First-principles data

formula  space group  system  method  remark  result
Mg$_4$NiO$_5$  Ama2  -  r2SCAN+U  -  largest atom-resolved magnetic moment 1.65 μ_B; magnetization 0.00 T; lowest energy among non-FM spin configurations, referenced to FM -60.1 meV per magnetic atom
BaHgTe$_2$  I4/mcm  -  r2SCAN+rVV10  -  bulk modulus B$_0$ 38 GPa
Hf$_2$Sc$_6$Zr(1 0 4) surface  Amm2  -  PBEsol  -  surface energy γ 1.57 J/m2
B$_3$GePt$_8$  P-3m1  -  r2SCAN  -  theoretical density 16.37 g/cm3; energy above the convex hull of competing phases 142 meV/atom; cohesive energy E$_c$ 5.84 eV per atom; density of states at the Fermi level 0.24 per eV per atom
Bi$_2$CdS$_4$  Fd-3m  -  a fit to the RPA's screening (on r2SCAN's bands)  -  inverse screening length μ 1.20 Å⁻¹
AlN$_5$Nb$_4$  P6$_3$/mmc  -  r2SCAN  -  bulk modulus B$_0$ 323 GPa
Gd$_3$NTe$_3$(1 1 -1) surface  P2$_1$/c  -  r2SCAN+rVV10  -  surface energy γ 0.72 J/m2
SrCa3Y2Hf8Cu3Te6  Cmmm  -  r2SCAN  -  total magnetic moment per atom 0.00 μB/atom
Au$_2$IrPd$_6$Zn$_9$(3 3 1) surface  Cmmm  -  r2SCAN  -  surface energy γ 1.24 J/m2
Ru$_2$SnTe(1 0 1) surface  Pmn2$_1$  -  r2SCAN  on the Te side of (101), next to Ru  energy of dissociatively adsorbed H$_2$ with adjacent fragments, using the r²SCAN functional -0.73 eV
Pd3B  Pnma  (010) surface, slab: large  r2SCAN  -  r²SCAN adsorption energy of H -0.29 eV; r²SCAN adsorption energy of S -0.94 eV; E$_{ads}$(H) − E$_{ads}$(S) (r2SCAN) 0.65 eV
GeTiY(0 0 1) surface  P4/nmm  -  PBEsol  -  surface energy γ 0.85 J/m2